MgS in F-43m | hybrid DFT (HSE06) | E_f -1.57 eV per atom; vs experiment: MgS (Fm-3m): formation enthalpy -346 kJ/mol (298.15 K)
bismuth diselenide (BiSe2) in R-3m, #166 | vdW-DF-cx (remark: doubtful: it includes the strain energy of another functional's geometry) | E_f -0.14 eV per atom
ZnSc2O in R-3m, #166 | DFT (PBEsol) | E_f -1.64 eV per atom
PtNiAl2 in P4/mmm, #123 | DFT-LDA | E_f -0.86 eV per atom
ZrPdGe2 in P4/nmm | DFT (PBEsol) | E_f -0.69 eV per atom
SnIn2Se2Te2 in Imm2, #44 | PET-MAD-S 1.6 (machine-learned potential) | E_f -0.38 eV per atom
Ti5Pt in Cmmm, #65 | PET-MAD-S 1.6 (machine-learned potential) | E_f -0.38 eV per atom
CuAu-I-type MnPd | PET-OMat-S (machine-learned potential) (remark: not the ground state) | E_f -0.21 eV per atom